Computed values

gaseous NbF3 (N2 bath gas at 100 Pa, reactant at 10 Pa) was studied in unimolecular rate theory on ωB97M-V//PBE0-D3(BJ) (remark: this method missed its lab check on main-group rates; a ground state's spin is unsure), where its upper bound on the total one-step unimolecular decomposition rate constant, as log10(k/s⁻¹), at 100 °C equals -62.7, its upper bound on the total one-step unimolecular decomposition rate constant, as log10(k/s⁻¹), at 200 °C equals -46.7, its upper bound on the total one-step unimolecular decomposition rate constant, as log10(k/s⁻¹), at 300 °C equals -36.3 and its upper bound on the total one-step unimolecular decomposition rate constant, as log10(k/s⁻¹), at 400 °C equals -29.0.